Calculated properties

bromellite (BeO), Ar(i), using elemental reference phases for the atomic chemical potentials; rev-vdW-DF2 with HSE06 band edges (remark: a lower state may be missing; not checked against measurements); formation energy with the Fermi level at midgap: 12.50 eV; equilibrium charge state for a mid-gap Fermi level: 0.00 e
amorphous In-Ga-Zn oxide (In:Ga:Zn = 5:1:6), O atom (bonded to 2 In, 1 Ga and 1 Zn; to 3 In and 1 Zn without the defect; 3.62 Å from the defect) at interstitial H (charge +1; as a hydroxyl; nearest metals Ga at 2.4 Å, In at 2.6 Å, Zn at 2.9 Å, In at 3.1 Å and In at 3.2 Å); r2SCAN (remark: such values missed their lab check; a learned potential made the glass); electric quadrupole coupling constant C_Q of the O-17 nucleus: 2.53 MHz; asymmetry parameter of the nuclear quadrupole interaction: 0.85
polar orthorhombic (Pca21) Hf0.25Zr0.75O2 with Mg on 3.12% of the cation sites and compensating vacancies on 1.56% of the O sites, stress-free, single Zr24Hf7MgO63 special quasirandom structure, collective polarization reversal through the nonpolar tetragonal intermediate; r2SCAN (remark: not checked against measurements); ferroelectric switching barrier: 37.9 meV per formula unit; E_reversed − E_initial (dopants fixed in place): 9.7 meV per formula unit; Psp (half the switching charge along c): 47.5 μC cm⁻²
α-quartz SiO2 (P3221), C on Si's site next to a vacancy of O, net spin 0 μB at charge 0 and 1 μB at charge -1, in a metastable form at charge 0; r2SCAN (remark: it has rearranged away from the named sites; such barriers missed their lab check, and real ones can be far lower); classical e⁻ capture barrier (CCD curve crossing, q_initial = 0): 0.08 eV; Marcus activation energy for electron capture by the defect in charge state 0: 0.09 eV; hole capture barrier Eb (classical, CCD, initial charge state q = -1): 1.86 eV; hole capture barrier from Marcus theory (initial charge state -1): 1.16 eV
bare Ge(100) in the p(2×2) buckled-dimer reconstruction, N atom (in C9H17N2Zr; bonded to 2 C and Zr, and to Ge of the surface) of the adsorbed product of the step ZrCp(NMe2)3 → Zr(C5H5)(NMe2)2* + NMe2*, at a coverage of 0.78/nm²; r2SCAN ΔSCF on r2SCAN+rVV10 geometries (remark: not checked against measurements; the product may have lower forms); ΔEB N 1s relative to ZrCp(NMe2)3 in the gas phase, N with 2 C and Zr neighbours, averaged over 3 atoms: 0.98 eV; initial-state part of the N 1s shift (relative to N bonded to 2 C and Zr in gaseous ZrCp(NMe2)3, a mean over 3 such atoms): 2.79 eV; final-state (screening) part of the N 1s shift (relative to N bonded to 2 C and Zr in gaseous ZrCp(NMe2)3, a mean over 3 such atoms): -1.81 eV
reaction HfCp2* + H* → Hf(Cp)* + CpH* on Si-terminated HfSi(210) (axes b < c < a); RPBE//rev-vdW-DF2 (remark: the saddle is only one stage's, and another may be higher; a lower path, on which other bonds change too, may exist; DFT didn't follow the whole path); activation barrier with respect to the separately adsorbed reactants: 1.28 eV
antipolar orthorhombic (Pbca) ZrO2 with N on 3.12% of the anion sites and H on 3.12% of the anion sites, σ = 0, Zr32O60N2H2 supercell; r2SCAN+rVV10 (remark: not checked against measurements); ΔE vs. Pca2_1: -11.5 meV per formula unit
Ta-for-Si substitution at the (211) twin boundary in C11b WSi2, 1 solute atom per 0.85 nm²; r2SCAN (remark: not checked against measurements); Rice-Wang ΔW_sep per solute, most favorable free-surface site on either side of the fracture (< 0 embrittling): 0.70 eV; change in the Griffith work of interfacial separation due to the solute (most stable site on either fracture surface): 0.13 J/m^2; segregation energy at the free surface for the solute in its preferred site on either fracture surface, zero at a substitutional site in bulk WSi2 (negative = segregates): -2.40 eV
β-Si3N4 (P63/m, No. 176), Mg(Si)–Mg(Si) complex, charge -2, atom: Mg with 4 N at 1.92 to 2.04 Å, part of the defect; PBEsol ΔSCF on r2SCAN geometries (remark: such values missed their lab check, which had only other elements; the frozen core may make Mg's shifts 10 to 20% too large); Mg 2p core-level binding energy shift relative to substitutional Mg on the Si site in charge state -2: 0.51 eV
reaction Si(OH)3-SiH(SiH3)2 + HF2⁻ (Si-Si cleavage, aqueous, Si cluster model), explicit solvation by 3 further H2O, 1 mol dm⁻³ etchant, by an associative mechanism; ωB97M-V/SMD//B3LYP-D4 (remark: this method missed its lab check); Eel(product complex) − Eel(separated reactants): -167.9 kJ mol⁻¹
Si(110) covered by 1 ML H (one per top Si atom), etch step (*Si)(*SiH)SiI2 + I(g) → (*Si)SiI3 + *SiH• (I• breaking the Si-Si chain bond; once the site has reacted with 1 HI), 1.25 nm² surface cell; HSE06-D3(BJ)//r2SCAN+rVV10 (remark: not checked against measurements; other bonds change too; without the halogen atom's spin-orbit coupling); E(product) − E(separated reactants): -1.50 eV
In2O3 (Ia-3) at a substitutional Ce doping level of 1.9×10²¹/cm³ (6.25% of In positions), q = 0 dopants repeated periodically, site bonded to 6 O, r2SCAN lattice constants of the undoped host, site point group 2; r2SCAN (remark: not checked against measurements; another form is close in energy, and other methods may prefer it); direction-averaged linear strain of the lattice at zero stress: 0.712 %; ratio of linear lattice strain to dopant concentration, ε/N: 3.73 Å^3; calculated band gap change due to dopant-induced lattice strain alone: -0.121 eV
3C-SiC (F-43m, No. 216), Cl(C), total magnetization (μB): 1 for q = +2, 0 for q = +1; HSE06 (remark: such energies were too low in their lab check); vertical emission energy for radiative electron capture at charge state +2: 0.34 eV; vertical excitation energy from the defect level to the CBM, initial charge state +1: 0.59 eV; vertical luminescence energy for valence-band hole capture, initial defect charge +1: 1.64 eV; vertical optical transition energy for hole ionization at q = +2: 1.88 eV
surface step Co(CO)3(NO)(ads) → Co(CO)3(ads) + NO(ads) on Al/Co-terminated CoAl(110) with a preadsorbed CH3 coverage of 4.4 nm⁻², surface cell area 0.91 nm²; harmonic transition-state theory on optB88-vdW//rev-vdW-DF2 (remark: the same calculation in rev-vdW-DF2 missed its lab check on clean surfaces' barriers; the barrier may be too high, as the path starts above the reactants' lowest state; the saddle has no imaginary mode on a rigid slab; the layer rearranges into a higher form than its reference, and a lower one may exist; may be too fast, as any rise to the separated fragments isn't counted); log10(sr) at 300 °C, with sr the reactive sticking coefficient without blocking by the layer: 0.0
a-InZnO (In:Zn = 1:1), In atom (bonded to 5 O; 2.65 Å from the defect) at an O vacancy holding two H (charge +2; as one H on metal and a hydroxyl; the missing O was bonded to 3 In; nearest metals In at 1.9 Å, In at 2.3 Å, In at 2.7 Å, Zn at 3.3 Å and Zn at 3.4 Å); LAK on r2SCAN geometries (remark: such values missed their lab check, which had only other elements; a learned potential made the glass; includes a lasting rearrangement of the glass); C_Q (e²qQ/h) of ¹¹⁵In: -229 MHz
zinc blende GaN co-doped with 4.17% Sr and 4.17% Ti on the cation sites, cell and ions relaxed to zero stress, single Ga44Sr2Ti2N48 SQS cell; HSE06 on r2SCAN+rVV10 geometries (remark: not checked against measurements); energy relative to the wurtzite phase: 39.8 meV per formula unit